Simulation summary

CoFe3O6 (space group P-1) by r2SCAN+U => crystal density 5.33 g/cm³, decomposition energy ΔE_d (compound minus competing phases) 40 meV atom⁻¹